Relaxed structures from a DFT study of Ge on As's site at the As core of the Lomer edge dislocation in GaAs (F-43m)

They can include metastable forms and reference structures, such as a clean host or a free molecule. Learned potentials proposed many of the starting structures, and made any amorphous part.

The defect in the dipole's cell (As279Ga280Ge, charge -1), relaxed in r2SCAN:
560
Lattice="19.9079 -20.1493 -2.0116 19.9108 20.1493 1.9971 0 0 16.0337" pbc="T T T"
Ga 19.945 -18.003 -0.007
As 22.041 -16.564 -0.009
As 18.07 -16.509 -0.008
Ga 24.434 -12.283 -0.009
Ga 20.442 -12.248 -0.008
Ga 16.546 -12.142 -0.006
Ga 12.631 -11.979 -0.005
As 26.513 -10.885 -0.01
As 18.533 -10.753 -0.007
As 22.456 -10.81 -0.009
As 10.615 -10.672 -0.004
As 14.638 -10.677 -0.006
Ga 8.631 -6.673 -0.003
Ga 12.598 -6.673 -0.005
Ga 16.499 -6.562 -0.006
Ga 20.372 -6.474 -0.008
Ga 24.388 -6.464 -0.01
Ga 28.484 -6.375 -0.013
Ga 32.579 -6.376 -0.016
As 10.614 -5.361 -0.004
As 6.725 -5.222 -0.003
As 14.504 -5.223 -0.005
As 18.357 -5.036 -0.007
As 22.322 -5.026 -0.008
As 26.364 -4.974 -0.008
As 34.699 -4.994 -0.011
As 30.522 -4.859 0.004
Ga 9.397 -1.236 -0.005
Ga 11.832 -1.237 -0.004
Ga 5.549 -0.821 -0.001
Ga 15.678 -0.821 -0.006
Ga 1.532 -0.74 0.001
Ga 19.694 -0.741 -0.007
Ga 23.735 -0.697 -0.007
Ga 33.21 -0.651 0.026
Ga 37.304 -0.698 -0.002
Ga 27.83 -0.626 0.003
As 19.547 -19.404 1.995
Ga 18.292 -15.095 1.995
Ga 22.257 -15.141 1.996
As 20.329 -13.67 1.996
As 24.346 -13.737 1.995
As 16.475 -13.518 1.998
Ga 18.533 -9.359 1.997
Ga 22.46 -9.364 1.995
Ga 26.508 -9.391 1.994
Ga 10.615 -9.33 2
Ga 14.627 -9.332 1.998
As 8.605 -8.015 2.001
As 12.624 -8.015 1.999
As 16.579 -7.932 1.998
As 20.473 -7.898 1.996
As 24.469 -7.927 1.994
As 28.515 -7.876 1.994
Ga 10.615 -4.028 2
Ga 6.843 -3.86 2.001
Ga 14.387 -3.862 1.999
Ga 18.162 -3.623 1.997
Ga 22.134 -3.593 1.995
Ga 26.234 -3.507 1.994
Ga 34.767 -3.515 1.991
Ga 30.629 -3.314 1.992
As 8.791 -2.511 2
As 12.439 -2.512 2
As 5.119 -2.213 2.002
As 16.111 -2.213 1.998
As 20.049 -2.147 1.997
As 24.06 -2.118 1.995
As 36.976 -2.13 1.99
As 28.235 -2.035 1.994
Ge 32.824 -2.03 1.992
Ga 8.181 1.91 2.002
Ga 13.049 1.91 1.999
Ga 4.05 2.099 2.003
Ga 17.18 2.098 1.997
Ga 21.194 2.146 1.996
Ga 25.132 2.204 1.996
Ga 35.922 2.198 1.989
Ga 28.796 2.683 1.993
Ga 32.257 2.67 1.992
As 10.616 3.105 2
As 6.239 3.467 2.002
As 14.992 3.466 1.999
As 19.098 3.583 1.997
As 23.071 3.637 1.996
As 26.772 3.933 1.994
As 34.28 3.929 1.992
As 30.53 4.279 1.993
Ga 8.602 7.718 2.001
Ga 12.634 7.718 1.999
Ga 16.709 7.864 1.998
Ga 20.702 7.899 1.997
Ga 24.595 8.008 1.995
Ga 28.51 8.172 1.994
As 10.617 9.241 2.001
As 14.63 9.262 2
As 18.689 9.333 1.998
As 22.609 9.396 1.995
As 26.502 9.473 1.995
Ga 24.641 13.588 1.995
Ga 16.759 13.672 1.992
Ga 20.767 13.676 1.997
As 18.817 15.121 1.999
As 22.782 15.112 1.997
Ga 19.944 -18.004 3.998
As 22.041 -16.565 4
As 18.073 -16.506 4.002
Ga 24.434 -12.283 3.999
Ga 20.442 -12.248 4
Ga 16.546 -12.142 4.001
Ga 12.631 -11.978 4.003
As 26.512 -10.885 3.998
As 18.532 -10.753 4.002
As 22.455 -10.81 3.999
As 10.615 -10.672 4.004
As 14.639 -10.677 4.002
Ga 8.631 -6.673 4.005
Ga 12.598 -6.673 4.003
Ga 16.499 -6.562 4.002
Ga 20.372 -6.473 4
Ga 24.388 -6.464 3.998
Ga 28.485 -6.375 4.001
Ga 32.579 -6.375 4.002
As 10.614 -5.361 4.004
As 6.725 -5.222 4.005
As 14.504 -5.223 4.003
As 18.357 -5.036 4.001
As 22.323 -5.026 3.999
As 26.365 -4.974 3.995
As 34.699 -4.993 3.993
As 30.522 -4.86 3.981
Ga 9.397 -1.237 4.004
Ga 11.832 -1.238 4.005
Ga 5.549 -0.821 4.006
Ga 15.678 -0.821 4.002
Ga 1.532 -0.74 4.006
Ga 19.694 -0.741 4.001
Ga 23.735 -0.697 3.998
Ga 33.21 -0.651 3.956
Ga 37.303 -0.698 3.983
Ga 27.831 -0.626 3.985
As 7.748 0.529 4.006
As 13.481 0.529 4.003
As 3.674 0.696 4.008
As 17.555 0.695 4.001
As 21.588 0.746 4
As 25.628 0.818 4
As 35.417 0.825 3.999
As 29.289 1.348 3.999
As 31.774 1.348 4.01
Ga 10.617 4.633 4.005
Ga 6.402 4.91 4.006
Ga 14.831 4.909 4.003
Ga 18.884 5.008 4.001
Ga 22.852 5.053 4
Ga 26.681 5.306 3.998
Ga 34.372 5.302 3.994
Ga 30.527 5.577 3.996
As 8.582 6.212 4.005
As 12.651 6.212 4.004
As 16.795 6.41 4.003
As 20.814 6.475 4.001
As 24.665 6.631 3.999
As 28.517 6.838 3.998
As 32.537 6.838 3.996
Ga 10.622 10.75 4.005
Ga 14.638 10.757 4.003
Ga 18.684 10.781 4.002
Ga 22.608 10.791 4
Ga 26.512 10.818 3.999
As 16.677 12.216 4.003
As 20.667 12.25 4.001
As 24.561 12.218 3.999
As 12.631 12.273 4.004
Ga 22.978 16.527 4
Ga 19 16.562 4.002
As 21.091 18.001 4.001
As 19.545 -19.404 6.004
Ga 18.292 -15.094 6.006
Ga 22.256 -15.142 6.004
As 20.329 -13.67 6.005
As 24.345 -13.738 6.003
As 16.476 -13.516 6.007
Ga 18.533 -9.359 6.006
Ga 22.459 -9.364 6.003
Ga 26.504 -9.395 6.004
Ga 10.614 -9.329 6.008
Ga 14.627 -9.331 6.006
As 8.605 -8.014 6.009
As 12.624 -8.014 6.007
As 16.579 -7.931 6.006
As 20.473 -7.898 6.004
As 24.468 -7.928 6.002
As 28.512 -7.881 6.002
Ga 10.614 -4.028 6.008
Ga 6.841 -3.861 6.009
Ga 14.387 -3.862 6.008
Ga 18.163 -3.623 6.005
Ga 22.137 -3.594 6.003
Ga 26.236 -3.517 5.999
Ga 34.81 -3.527 5.99
Ga 30.55 -3.376 5.992
As 8.789 -2.511 6.008
As 12.439 -2.513 6.009
As 5.116 -2.214 6.011
As 16.112 -2.213 6.006
As 20.052 -2.148 6.005
As 24.066 -2.118 6.002
As 36.978 -2.119 5.993
As 28.237 -2.025 5.997
As 32.822 -2.015 6.005
Ga 8.181 1.91 6.01
Ga 13.049 1.91 6.007
Ga 4.05 2.099 6.011
Ga 17.18 2.098 6.005
Ga 21.194 2.146 6.004
Ga 25.133 2.204 6.002
Ga 35.926 2.205 5.989
Ga 28.795 2.683 5.999
Ga 32.257 2.691 5.998
As 10.616 3.105 6.008
As 6.238 3.467 6.01
As 14.993 3.466 6.007
As 19.099 3.583 6.006
As 23.07 3.637 6.005
As 26.771 3.934 6.003
As 34.284 3.936 6.002
As 30.523 4.287 6.006
Ga 8.602 7.718 6.009
Ga 12.634 7.718 6.008
Ga 16.709 7.865 6.007
Ga 20.702 7.898 6.005
Ga 24.595 8.008 6.003
Ga 28.51 8.172 6.001
As 10.617 9.241 6.008
As 14.63 9.263 6.007
As 18.689 9.333 6.007
As 22.609 9.396 6.004
As 26.502 9.473 6.003
Ga 24.64 13.589 6.003
Ga 16.757 13.672 6.015
Ga 20.766 13.676 6.005
As 18.816 15.12 6.004
As 22.782 15.113 6.004
Ga 19.942 -18.006 8.009
As 22.039 -16.566 8.008
As 18.069 -16.51 8.009
Ga 24.433 -12.285 8.008
Ga 20.442 -12.247 8.009
Ga 16.546 -12.139 8.011
Ga 12.631 -11.975 8.012
As 26.511 -10.887 8.007
As 18.533 -10.751 8.01
As 22.456 -10.81 8.008
As 10.614 -10.67 8.013
As 14.639 -10.675 8.011
Ga 8.63 -6.673 8.014
Ga 12.597 -6.673 8.011
Ga 16.499 -6.562 8.011
Ga 20.372 -6.474 8.009
Ga 24.385 -6.467 8.006
Ga 28.475 -6.383 8.005
Ga 32.582 -6.385 8.005
As 10.614 -5.361 8.012
As 6.724 -5.222 8.014
As 14.504 -5.223 8.012
As 18.357 -5.036 8.009
As 22.323 -5.026 8.008
As 26.364 -4.975 8.005
As 34.689 -4.979 8.002
As 30.527 -4.862 8.004
Ga 9.397 -1.237 8.012
Ga 11.831 -1.237 8.013
Ga 5.547 -0.822 8.015
Ga 15.679 -0.821 8.01
Ga 1.53 -0.743 8.014
Ga 19.696 -0.742 8.009
Ga 23.736 -0.699 8.006
Ga 37.309 -0.703 7.997
Ga 27.831 -0.625 8
Ga 33.223 -0.632 8.005
As 7.746 0.529 8.014
As 13.481 0.529 8.011
As 3.671 0.695 8.015
As 17.556 0.694 8.009
As 21.59 0.745 8.008
As 25.629 0.817 8.007
As 35.422 0.82 7.999
As 29.286 1.346 8.005
As 31.772 1.347 8.003
Ga 10.616 4.632 8.013
Ga 6.402 4.91 8.014
Ga 14.831 4.909 8.011
Ga 18.885 5.007 8.01
Ga 22.852 5.052 8.009
Ga 26.68 5.307 8.007
Ga 34.372 5.307 8.004
Ga 30.524 5.583 8.008
As 8.581 6.212 8.013
As 12.651 6.21 8.012
As 16.795 6.409 8.011
As 20.815 6.475 8.01
As 24.665 6.632 8.008
As 28.514 6.843 8.008
As 32.536 6.841 8.006
Ga 10.618 10.744 8.015
Ga 14.64 10.752 8.014
Ga 18.687 10.776 8.014
Ga 22.608 10.791 8.008
Ga 26.512 10.819 8.006
As 16.68 12.208 8.016
As 20.667 12.249 8.009
As 24.561 12.219 8.007
As 12.63 12.266 8.012
Ga 22.974 16.526 8.008
Ga 18.998 16.555 8.006
As 21.085 18.001 8.007
As 19.545 -19.404 10.015
Ga 18.291 -15.094 10.012
Ga 22.255 -15.142 10.013
As 20.329 -13.67 10.012
As 24.345 -13.739 10.012
As 16.476 -13.516 10.014
Ga 18.533 -9.359 10.015
Ga 22.459 -9.365 10.012
Ga 26.504 -9.396 10.011
Ga 10.614 -9.329 10.017
Ga 14.627 -9.331 10.016
As 8.604 -8.014 10.018
As 12.624 -8.014 10.016
As 16.579 -7.931 10.015
As 20.473 -7.898 10.013
As 24.468 -7.928 10.011
As 28.513 -7.88 10.01
Ga 10.614 -4.028 10.017
Ga 6.841 -3.861 10.018
Ga 14.387 -3.862 10.016
Ga 18.163 -3.623 10.014
Ga 22.137 -3.595 10.012
Ga 26.231 -3.521 10.011
Ga 34.821 -3.527 10.009
Ga 30.533 -3.37 10.009
As 8.789 -2.511 10.017
As 12.439 -2.512 10.017
As 5.115 -2.214 10.019
As 16.112 -2.213 10.015
As 20.052 -2.148 10.014
As 24.065 -2.117 10.012
As 36.982 -2.118 10.007
As 28.231 -2.023 10.011
As 32.822 -2.026 10.009
Ga 8.179 1.909 10.018
Ga 13.049 1.909 10.015
Ga 4.048 2.097 10.02
Ga 17.181 2.097 10.014
Ga 21.195 2.145 10.013
Ga 25.134 2.203 10.012
Ga 35.918 2.201 10.007
Ga 28.795 2.682 10.01
Ga 32.259 2.681 10.009
As 10.615 3.104 10.017
As 6.237 3.466 10.018
As 14.993 3.465 10.015
As 19.099 3.582 10.014
As 23.072 3.636 10.013
As 26.772 3.934 10.011
As 34.282 3.935 10.009
As 30.526 4.281 10.01
Ga 8.601 7.716 10.018
Ga 12.633 7.715 10.017
Ga 16.71 7.862 10.016
Ga 20.703 7.897 10.015
Ga 24.595 8.009 10.012
Ga 28.507 8.177 10.011
As 10.617 9.237 10.017
As 14.63 9.259 10.017
As 18.69 9.331 10.017
As 22.608 9.396 10.012
As 26.499 9.476 10.011
Ga 24.64 13.588 10.011
Ga 16.758 13.677 10.015
Ga 20.766 13.675 10.013
As 18.816 15.122 10.013
As 22.781 15.113 10.013
Ga 19.944 -18.004 12.021
As 22.041 -16.565 12.017
As 18.073 -16.506 12.016
Ga 24.433 -12.284 12.015
Ga 20.441 -12.248 12.017
Ga 16.545 -12.142 12.02
Ga 12.631 -11.978 12.02
As 26.511 -10.887 12.015
As 18.532 -10.753 12.019
As 22.455 -10.811 12.016
As 10.615 -10.672 12.021
As 14.638 -10.677 12.019
Ga 8.63 -6.673 12.022
Ga 12.597 -6.672 12.02
Ga 16.499 -6.562 12.02
Ga 20.372 -6.474 12.017
Ga 24.385 -6.467 12.016
Ga 28.475 -6.383 12.015
Ga 32.582 -6.385 12.013
As 10.614 -5.36 12.021
As 6.724 -5.222 12.022
As 14.504 -5.223 12.02
As 18.357 -5.036 12.018
As 22.323 -5.026 12.017
As 26.364 -4.975 12.017
As 34.689 -4.98 12.015
As 30.527 -4.862 12.015
Ga 9.397 -1.237 12.021
Ga 11.832 -1.237 12.021
Ga 5.547 -0.822 12.024
Ga 15.679 -0.822 12.019
Ga 1.53 -0.743 12.026
Ga 19.696 -0.742 12.018
Ga 23.736 -0.699 12.018
Ga 37.309 -0.702 12.017
Ga 27.831 -0.625 12.021
Ga 33.223 -0.631 12.012
As 7.746 0.529 12.023
As 13.481 0.529 12.02
As 3.671 0.695 12.025
As 17.556 0.694 12.018
As 21.59 0.745 12.017
As 25.629 0.817 12.018
As 35.422 0.821 12.014
As 29.286 1.347 12.015
As 31.772 1.348 12.015
Ga 10.616 4.63 12.021
Ga 6.401 4.909 12.023
Ga 14.831 4.907 12.02
Ga 18.885 5.006 12.018
Ga 22.853 5.051 12.017
Ga 26.68 5.307 12.015
Ga 34.372 5.307 12.013
Ga 30.524 5.584 12.011
As 8.581 6.21 12.022
As 12.651 6.208 12.021
As 16.795 6.408 12.019
As 20.816 6.473 12.018
As 24.665 6.631 12.015
As 28.514 6.843 12.013
As 32.536 6.841 12.012
Ga 10.618 10.743 12.021
Ga 14.641 10.751 12.02
Ga 18.685 10.78 12.019
Ga 22.608 10.791 12.017
Ga 26.512 10.819 12.017
As 16.676 12.216 12.02
As 20.667 12.25 12.018
As 24.56 12.219 12.016
As 12.63 12.266 12.021
Ga 22.974 16.526 12.017
Ga 19.001 16.553 12.018
As 21.085 18.002 12.017
As 19.547 -19.404 14.023
Ga 18.292 -15.095 14.023
Ga 22.257 -15.141 14.021
As 20.329 -13.67 14.021
As 24.346 -13.737 14.02
As 16.475 -13.518 14.024
Ga 18.532 -9.359 14.023
Ga 22.459 -9.365 14.02
Ga 26.504 -9.395 14.018
Ga 10.615 -9.33 14.025
Ga 14.627 -9.332 14.024
As 8.605 -8.015 14.026
As 12.624 -8.015 14.024
As 16.579 -7.932 14.023
As 20.473 -7.898 14.021
As 24.468 -7.928 14.02
As 28.512 -7.881 14.019
Ga 10.614 -4.028 14.025
Ga 6.841 -3.861 14.026
Ga 14.387 -3.862 14.025
Ga 18.163 -3.623 14.022
Ga 22.137 -3.594 14.022
Ga 26.236 -3.517 14.023
Ga 34.811 -3.527 14.026
Ga 30.55 -3.375 14.026
As 8.789 -2.511 14.025
As 12.439 -2.512 14.025
As 5.116 -2.213 14.028
As 16.112 -2.213 14.023
As 20.052 -2.148 14.022
As 24.066 -2.117 14.022
As 36.978 -2.119 14.021
As 28.237 -2.024 14.024
As 32.822 -2.015 14.011
Ga 8.18 1.91 14.027
Ga 13.049 1.91 14.024
Ga 4.05 2.098 14.029
Ga 17.18 2.098 14.022
Ga 21.194 2.146 14.022
Ga 25.133 2.204 14.023
Ga 35.926 2.205 14.025
Ga 28.794 2.684 14.021
Ga 32.256 2.692 14.021
As 10.615 3.104 14.026
As 6.238 3.467 14.027
As 14.993 3.465 14.024
As 19.099 3.583 14.023
As 23.071 3.636 14.022
As 26.771 3.934 14.018
As 34.284 3.936 14.015
As 30.522 4.287 14.013
Ga 8.601 7.716 14.025
Ga 12.633 7.715 14.024
Ga 16.71 7.862 14.023
Ga 20.703 7.897 14.021
Ga 24.596 8.008 14.02
Ga 28.51 8.172 14.019
As 10.617 9.238 14.025
As 14.63 9.259 14.024
As 18.69 9.331 14.021
As 22.609 9.396 14.02
As 26.502 9.473 14.02
Ga 24.64 13.589 14.02
Ga 16.758 13.677 14.024
Ga 20.767 13.675 14.023
As 18.817 15.122 14.024
As 22.781 15.113 14.022
As 7.748 0.529 16.031
As 13.481 0.529 16.028
As 3.674 0.696 16.033
As 17.555 0.695 16.026
As 21.588 0.745 16.026
As 25.628 0.818 16.026
As 35.417 0.825 16.014
As 29.289 1.348 16.021
As 31.773 1.348 16.008
Ga 10.616 4.632 16.03
Ga 6.402 4.91 16.031
Ga 14.831 4.909 16.028
Ga 18.885 5.007 16.027
Ga 22.852 5.052 16.026
Ga 26.681 5.306 16.024
Ga 34.372 5.302 16.023
Ga 30.527 5.577 16.023
As 8.582 6.212 16.03
As 12.651 6.21 16.029
As 16.795 6.409 16.028
As 20.814 6.475 16.026
As 24.665 6.631 16.024
As 28.516 6.839 16.023
As 32.536 6.838 16.021
Ga 10.618 10.745 16.028
Ga 14.64 10.752 16.027
Ga 18.687 10.777 16.025
Ga 22.609 10.791 16.025
Ga 26.513 10.818 16.024
As 16.68 12.209 16.024
As 20.668 12.249 16.026
As 24.561 12.218 16.024
As 12.63 12.266 16.029
Ga 22.974 16.526 16.027
Ga 18.998 16.555 16.03
As 21.085 18.002 16.027
